DFT results

Calculations on trigonal magnesium phosphide (Mg₃P₂) (P3̄m1) ((0001) in-plane biaxial strain of -0.5%) with PBE yield an E(ε) − E(0) of -1.158 meV atom⁻¹ and a direction-averaged in-plane stress σ_ip (positive for tension) of -0.902 GPa.
With BLYP+D3(BJ), we obtain for rhombohedral Ga₄Se₃S (R3m) ((0001) in-plane biaxial strain of +0.8%) an E(ε) − E(0) of 1.156 meV atom⁻¹ and a direction-averaged in-plane stress σ_ip (positive for tension) of 0.966 GPa.
Calculations on trigonal Mg₃S₂Se (P3̄m1) ((112̄0) in-plane biaxial strain of -2%) with LDA yield an E(ε) − E(0) of 7.884 meV atom⁻¹ and a direction-averaged in-plane stress σ_ip (positive for tension) of -3.603 GPa.
With GFN1-xTB (tight binding), we obtain for B3PAs2 (Imm2) (+1.6% biaxial strain in the (100) plane) an E(ε) − E(0) of 7.617 meV atom⁻¹ and a direction-averaged in-plane stress σ_ip (positive for tension) of 5.836 GPa.
Calculations on orthorhombic Ge₃Si (Pmn2₁) (ε_[001] = +0.75%, uniaxial) with LDA yield an E(ε) − E(0) of 0.580 meV atom⁻¹ and a uniaxial tensile stress (negative in compression) of 1.153 GPa.
With MACE-MPA-0 (machine-learned potential), we obtain for NiAs-type MoN (P63/mmc) (+3% uniaxial strain along [11-20], other dimensions held) an E(ε) − E(0) of 16.46 meV atom⁻¹ and a uniaxial tensile stress (negative in compression) of 16.65 GPa.
With PBE, we obtain for Ba2TiSnO6 (Pmm2) (-0.75% biaxial strain in the (001) plane) an E(ε) − E(0) of 1.419 meV atom⁻¹ and a direction-averaged in-plane stress σ_ip (positive for tension) of -2.168 GPa.
With MACE-MPA-0+D3(BJ) (machine-learned potential), we obtain for Sc2InGaO6 (P-3m1) (-0.8% biaxial strain in the (0001) plane) an E(ε) − E(0) of 1.844 meV atom⁻¹ and a direction-averaged in-plane stress σ_ip (positive for tension) of -3.039 GPa.
Calculations on trigonal InGaSb₂ (P3m1) (+5.4% [11̄00]/[0001] shear strain) with PBEsol yield an E(ε) − E(0) of 5.488 meV atom⁻¹ and a shear stress τ of 1.033 GPa.
With PET-OMAD-S+D3(BJ) (machine-learned potential), we obtain for Pb2ZrTiO6 (P4mm) (+0.8% biaxial strain in the (001) plane) an E(ε) − E(0) of 1.076 meV atom⁻¹ and a direction-averaged in-plane stress σ_ip (positive for tension) of 1.673 GPa.
With SevenNet-0 (machine-learned potential), we obtain for tetragonal Pb₂TiSnO₆ (I4/m) ((110) in-plane biaxial strain of +0.5%) an E(ε) − E(0) of 0.594 meV atom⁻¹ and a direction-averaged in-plane stress σ_ip (positive for tension) of 1.433 GPa.
Calculations on triclinic Si₆Ge₃CSn₂ (P1) ((010) in-plane biaxial strain of +3%) with PBEsol yield an E(ε) − E(0) of 18.13 meV atom⁻¹ and a direction-averaged in-plane stress σ_ip (positive for tension) of 4.494 GPa.
Calculations on tetragonal Pb₂HfTiO₆ (P4mm) ((001)-plane biaxial strain: +3%, cell clamped out of plane) with MACE-MPA-0 (machine-learned potential) yield an E(ε) − E(0) of 22.87 meV atom⁻¹ and a direction-averaged in-plane stress σ_ip (positive for tension) of 8.180 GPa.
With PBEsol, we obtain for orthorhombic RuCo₅ (Amm2) ((100) in-plane biaxial strain of -3%) (remark: doubtful) an E(ε) − E(0) of 36.43 meV atom⁻¹.
Calculations on tetragonal Fe₁₃Mn₃ (P4/mmm) ((001)-plane biaxial strain: +1.5%, cell clamped out of plane) with MACE-MPA-0 (machine-learned potential) yield an E(ε) − E(0) of 5.028 meV atom⁻¹ and a direction-averaged in-plane stress σ_ip (positive for tension) of 4.599 GPa.
Calculations on a sheet of carbon (C) (ε_yy = +1%, other strain components zero, y in-plane and ⊥ shortest lattice vector) with rSCAN (remark: doubtful: the k-mesh, or the interpolation on it, may be too coarse) yield an E(ε) − E(0) of 1.741 meV atom⁻¹ and a uniaxial stress as force per unit width (positive for tension) of 3.230 N/m.